According to DFT-PBEsol, the band of the skeletal bend at CH bonded to two C (mixed with the skeletal bend at C bonded to two C and N; the 3rd highest in wavenumber of 3 such; one mode per cell) at the reacting site after the step OH* + aniline → NHPh* + H2O on hydroxylated m-HfO2(-111) (2.3 terminal OH and 2.3 μ-OH per nm²) (1.3 nm² surface cell) (remark: such values missed their lab check in r2SCAN+rVV10; the product may have lower forms) has a harmonic wavenumber of 407 cm-1.